Calculated properties

Formula & Functional & Remark & Base-10 logarithm of the limiting high-pressure rate constant k$_∞$ in cm³ molecule⁻¹ s⁻¹ at 100 °C & Base-10 logarithm of the limiting high-pressure rate constant k$_∞$ in cm³ molecule⁻¹ s⁻¹ at 200 °C & Base-10 logarithm of the limiting high-pressure rate constant k$_∞$ in cm³ molecule⁻¹ s⁻¹ at 300 °C & Base-10 logarithm of the limiting high-pressure rate constant k$_∞$ in cm³ molecule⁻¹ s⁻¹ at 400 °C \\
\hline
homogeneous gas-phase protolytic reaction between Zn(CH$_3$)$_2$ and HCl producing Zn(CH$_3$)Cl and CH$_4$ & transition-state theory with Eckart tunneling on PW6B95-D3(BJ)//ωB97X-D3(BJ) & the same calculation in ωB97M-V missed its lab check on rates & -16.6 & -15.7 & -15.1 & -14.6 \\
gas-phase abstraction pathway from NbF$_5$ + CH$_3$ to NbF$_4$ + CH$_3$F & transition-state theory with Eckart tunneling on ωB97M-V//ωB97X-D3(BJ) & not checked against measurements & -27.0 & -23.9 & -21.9 & -20.5 \\